Formula; Space group; System; Functional; Remark; Result
LiCa4B3N6; Im-3m; Ge substituting for B, 1 in 6; DFT-LDA; -; "net spin moment of the cell 0.994 μB; largest spin moment on one atom 0.180 μB"
ordered Mg0.5Cd0.25Hg0.25Se; I-42m; -; MACE-MPA-0 (machine-learned potential); -; "shear modulus (Hill average) 15.19 GPa; Young's modulus (Hill average) 40.58 GPa; elastic constant C11 53.58 GPa; elastic constant C12 35.96 GPa; elastic constant C13 35.20 GPa; elastic constant C33 50.48 GPa"
CaAgCuSi2; I-4m2; -; DFT (PBEsol); -; formation energy -0.37 eV/atom
ScAgTiSeS3; C2/m; -; HSE06 hybrid DFT; -; calculated band gap 0.48 eV
Nb3WMo2(001); Imma; film 13.6 angstroms in thickness; r2SCAN+SOC; doubtful: it includes the strain energy of another functional's geometry; surface energy 2.86 J/m2
MnPtSe3S; Pm; -; r2SCAN meta-GGA; -; magnetic moment 0.50 μB/atom
TaV2Ru; F-43m; neutral vanadium vacancy (next to 4 Ru and 4 V), supercell size: 32 atoms, reference: pure elements; r2SCAN meta-GGA; -; formation energy 4.04 eV
ZrTi2Fe3; P4/mmm; Co substituting for Fe (next to 6 Fe, 4 Ti and 4 Zr), 1 in 12; r2SCAN meta-GGA; doubtful; net spin moment of the cell 6.504 μB
GaAl5P3Sb3; Pmm2; neutral Al vacancy (next to 4 P), supercell size: 24 atoms, reference: pure elements; DFT (PBEsol); doubtful; formation energy 4.22 eV
MoAl5; P6322; vanadium-on-Mo substitution, on 1 of 6 sublattice sites; r2SCAN meta-GGA; -; substitution energy 0.49 eV
Ag3In4Sn; P3m1; neutral interstitial N atom, supercell of 32 atoms; SOGGA11; doubtful; density of states within about 0.4 eV of the Fermi level 0.378 states/eV per atom
ScFe4P2; P42/mnm; Pt-on-Fe substitution, on 1 of 16 sublattice sites; optB86b-vdW; -; "density of states within about 0.4 eV of the Fermi level 0.968 states/eV per atom; spin polarisation near the Fermi level -14.66 %; net spin moment of the cell 23.93 μB; largest spin moment on one atom 1.968 μB"
Ti4TaNb3C8; C2/m; neutral Ti vacancy (site 1 of 2), 48-atom cell; r2SCAN meta-GGA; -; "mean outward shift of the defect site's first shell of neighbours 0.072 Å; largest shift of a host atom 0.100 Å"
ordered MoSe0.5Te1.5; C2/m; freestanding sheet, 1-layer-thick film; HSE06 hybrid DFT; doubtful; ionization potential 5.15 eV
Zn2Al7(10-10); P-31m; film 12.7 angstroms in thickness; MACE-MPA-0 (machine-learned potential); -; surface energy 0.80 J/m2
ordered Sc0.25Ga0.5Al0.25N; Cmmm; neutral Sc vacancy, supercell of 32 atoms; r2SCAN meta-GGA; -; "mean outward shift of the defect site's first shell of neighbours 0.080 Å; largest shift of a host atom 0.122 Å"
Rb2Se5; C2/m; neutral Rb vacancy, supercell of 28 atoms; r2SCAN meta-GGA; -; "mean outward shift of the defect site's first shell of neighbours 0.015 Å; largest shift of a host atom 0.257 Å"
GaSF; Pnnm; Sb-on-S substitution, on 1 of 8 sublattice sites; TASK; -; calculated gap between filled and empty levels 1.403 eV
Rb5CuBi2; R-3m; -; TASK; -; electron effective mass 0.25 m_e
Na3Pt10Si5; R32; Ag-on-Pt substitution (site 1 of 3), on 1 of 20 sublattice sites; HISS; -; density of states within about 0.4 eV of the Fermi level 0.212 states/eV per atom
Hf3ZrSe6Te2; P2/m; neutral Hf-on-Te antisite, 24-atom cell; r2SCAN+D3(BJ); -; density of states within about 0.4 eV of the Fermi level 0.390 states/eV per atom
Rb2Ag2HfS4; C222; Cs-on-Rb substitution, on 1 of 8 sublattice sites; r2SCAN+rVV10; -; "calculated widest gap near the Fermi level 2.355 eV; calculated gap between filled and empty levels 2.355 eV"
V6PtIn; Pm-3; neutral Pt-on-In antisite defect, supercell size: 32 atoms, reference: pure elements; mBEEF; doubtful: it includes the strain energy of another functional's geometry; formation energy -2.58 eV
LuBi3O6; R-3; Y-on-Lu substitution (site 1 of 2), on 1 of 4 sublattice sites; HSE12; -; "calculated widest gap near the Fermi level 3.973 eV; calculated gap between filled and empty levels 3.973 eV"
NbW3Se4Te4; Pm; -; rVV10; -; density of states within about 0.4 eV of the Fermi level 0.412 states/eV per atom
Y3BiTe2(010); C2/m; film 13.0 angstroms in thickness; r2SCAN+SOC; -; work function 2.89 eV
Ba2UMnO6; Fm-3m; W-on-U substitution, on 1 of 4 sublattice sites; PBEsol+SOC; doubtful: the moment doesn't fit the electron count, so bands are partly filled on this k-mesh; "net spin moment of the cell 19.36 μB; largest spin moment on one atom 4.131 μB; largest orbital moment on one atom, in size 0.762 μB"
Y6N5F; C2/m; -; SevenNet-0 (machine-learned potential); without LO-TO splitting; highest zone-center phonon 397 cm-1
Sr2MnGe2O7; P-421m; neutral Ge-on-Sr antisite, 48-atom cell; PBEsol+DMFT; -; "largest lasting moment of a d shell in the paramagnet 4.833 μB; largest instantaneous moment of a d shell 4.850 μB"
MgZrAl; -; (10-10) thin film, ≈14-Å-thick layer with the outermost Al substituted by In, indices in the ordered crystal's lattice basis; DFT-LDA; doubtful: the average over energy may be far from the value at the Fermi level itself, and can even change the other way; density of states within about 0.2 eV of the Fermi level 0.794 states/eV per atom
Nb3WCN3; P3m1; O-on-N substitution (site 1 of 3), on 1 of 12 sublattice sites; DFT-LDA; -; density of states within about 0.4 eV of the Fermi level 0.127 states/eV per atom
CaPtAl; -; (100) thin film, with a thickness of about 7 Å; r2SCAN meta-GGA; -; density of states within about 0.2 eV of the Fermi level 0.680 states/eV per atom